First-principles data

short-circuited Ir(111)/Hf0.5Zr0.5O2(111)/Ir(111) capacitor with the film in the ferroelectric Pca2_1 phase, 6 cation planes thick, ordered alloy, fcc Ir strained to fit the film, abrupt single-domain model, polarization counted from cubic fluorite, polarized from bottom to top, with one O vacancy in the outermost layer at the bottom interface, one per 45 Å², neutral cell, planes counted from the interface that the polarization points away from
functional: r²SCAN+rVV10
remark: not checked against measurements
local band energy relative to E_F in cation plane 1, with the defect minus without: -0.03 eV
local band energy relative to E_F in cation plane 2, with the defect minus without: -0.13 eV
local band energy relative to E_F in cation plane 3, with the defect minus without: -0.08 eV
local band energy relative to E_F in cation plane 4, with the defect minus without: -0.05 eV
local band energy relative to E_F in cation plane 5, with the defect minus without: -0.03 eV
local band energy relative to E_F in cation plane 6, with the defect minus without: -0.01 eV